Simulation summary

- InGaZnO4 [P2/m], Li on Zn's site next to a vacancy of O, Ga and Zn ordered in rows, charge -1, on the O site with 1 Zn at 1.98 Å and 3 In at 2.15 to 2.17 Å: r²SCAN (remark: the vacancy's electrons may be shared out unevenly) average net Bader charge of 2 gallium atoms at a distance of 3.4 Å from the defect centre 1.92 e, net atomic charge from Bader analysis for one O atom 3.7 Å from the center of the defect -1.27 e, average net Bader charge of 2 gallium atoms at a distance of 3.8 Å from the defect centre 1.92 e, average net Bader charge of 2 oxygen atoms at a distance of 3.9 Å from the defect centre -1.30 e, net atomic charge from Bader analysis for one Zn atom 3.9 Å from the center of the defect 1.33 e
- wurtzite gallium nitride, interstitial hydrogen (H_{i}), charge +1, atom: Ga with 4 N at 1.88 to 2.43 Å and 1 H at 1.91 Å, 1.9 Å from the defect: r²SCAN Ga Bader charge q (ground state) 1.55 e, change in Ga Bader charge relative to the perfect crystal -0.06 e
- β-gallium oxide [#12], tin atom occupying a gallium lattice site adjacent to an oxygen self-interstitial (Sn_{Ga}–O_{i}), charge state -1, O site with 3 Ga neighbours at 1.84–1.94 Å and Ga site with 6 O neighbours at 1.94–2.07 Å: r²SCAN net atomic charge from Bader analysis for one Ga atom 2.9 Å from the center of the defect 1.95 e, net atomic charge from Bader analysis for one O atom 3.0 Å from the center of the defect -1.31 e, net atomic charge from Bader analysis for one Ga atom 3.1 Å from the center of the defect 1.94 e, average net Bader charge of 2 oxygen atoms at a distance of 3.4 Å from the defect centre -1.30 e, net atomic charge from Bader analysis for one O atom 3.5 Å from the center of the defect -1.31 e, net atomic charge from Bader analysis for one O atom 3.7 Å from the center of the defect -1.29 e
- zinc-blende gallium arsenide, fluorine atom occupying an arsenic lattice site (FAs), charge 0, atom: Ga with 1 F at 2.02 Å and 3 As at 2.41 to 2.49 Å, 2.0 Å from the defect: r²SCAN Ga Bader charge q (ground state) 0.87 e, change in Ga Bader charge relative to the perfect crystal 0.20 e